First-principles data

Calculations on Ge2Bi2Te5 (Cm) with DFT (PBE) yield a V/N of 33.8 Å3/atom.
Calculations on an isolated sheet of hexagonal WSeTe (P6_3mc, No. 186) (2-layer stack) with r2SCAN+D3(BJ) (remark: doubtful) yield an ionization potential (IP) of 5.50 eV.